Calculated properties

ωB97M-V/C-PCM//B3LYP-D4 gives the aqueous cleavage of the Sn-O bond of Sn(OH)3-OZn(OH)(H2O)2 (a cluster model of an oxide of In, Ga, Zn or Sn, such as IGZO or ITO) by H3PO4 (3 further explicit waters, etchant at 1 mol/L, a path on which the metal first binds the new group) (remark: this method missed its lab check; in ωB97M-V/SMD it lies below a neighboring minimum, so is no barrier from that side; includes the metal's uptake of water; the metal may hold too few waters; forms with a further bridge, which can be much lower, were left out) a Gibbs free energy change from the isolated reactants to the second transition state (hydrogen transfer) at 25 °C of -111.1 kJ/mol.
LAK on r2SCAN geometries gives S-doped GaAs (F-43m, 6.9×10²⁰ cm⁻³, 3.12% of As sites substituted) (periodically repeated neutral dopants, lattice constants fixed at the undoped r2SCAN values, no SOC) (remark: not checked against measurements) a doping-induced valence band edge shift (aligned at the host cores) of -0.078 eV, a fraction of spectral weight preserved at the valence band edge of 98 %, a percentage contribution of sulfur to the valence band maximum (VBM) of 1.2 %, a doping-induced conduction band edge shift (aligned at the host cores) of -0.200 eV, an unfolded spectral weight of the conduction band minimum of 73 % and a S character of the CBM of 4.3 %.
DFT (r2SCAN) predicts that an In atom (bonded to 6 O; 2.62 Å from the defect) at an O vacancy holding two H (charge +2; as one H on metal and a hydroxyl; the missing O was bonded to 2 In and 2 Ga; nearest metals Ga at 2.0 Å, In at 2.2 Å, Ga at 2.2 Å, In at 2.7 Å and Ga at 3.4 Å) in amorphous In-Ga oxide (In:Ga = 3:1) (remark: such values missed their lab check, which had only other elements; a learned potential made the glass) has a ¹¹⁵In quadrupolar coupling constant C_Q of 189 MHz and an electric field gradient asymmetry parameter of 0.79.
r2SCAN+rVV10//rev-vdW-DF2 predicts that cyclo[CH2CHCHCHCHCH] adsorbed on Mo/Si-terminated tetragonal MoSi2(110) (remark: the same calculation in rev-vdW-DF2 missed its lab check) has a formation energy with CH₄(g) and H₂(g) as reference states of 6.00 eV.
ωB97M-V//ωB97X-D3(BJ) gives the gas-phase dissociation [(LiCl)2]⁺ → LiCl⁺ + LiCl (remark: not checked against measurements) a dissociation energy at 0 K of 2.40 eV.
ωB97X-D3(BJ) predicts that gaseous Si(SiH3) (name: (silyl)silicon) has a Si–Si separation of 2.359 Å.
HSE06 on r2SCAN+rVV10 geometries predicts that a free-standing (010) film of 6 cation layers cut from polar orthorhombic (Pca21) Hf0.5Zr0.5O2 (polar axis c, Hf and Zr in alternate planes, with 1 × (3 O replaced by 2 N) on each face per 27 Å² cell) (remark: not checked against measurements; the k-mesh can miss a band edge) has an EA (bulk band edge, higher-vacuum-level surface) of 2.42 eV and a bulk-referenced electron affinity (lower-vacuum-level side) of 0.93 eV.
RPBE on rescaled r2SCAN geometries predicts that one nitrogen atom captured by a single vacancy in hafnium (Hf) (space group P6₃/mmc) (exposed to NH₃ and H₂ at 1 bar each, equilibrium vacancy population, compound formation suppressed) (remark: not checked against measurements; a site further from the vacancy may bind it more; beyond the dilute limit, so only a formal value) has a base-10 logarithm of the solid solubility of nitrogen at 100 °C in atoms per matrix atom of 5.4, a base-10 logarithm of the solid solubility of nitrogen at 400 °C in atoms per matrix atom of 4.0 and a base-10 logarithm of the solid solubility of nitrogen at 800 °C in atoms per matrix atom of 3.5.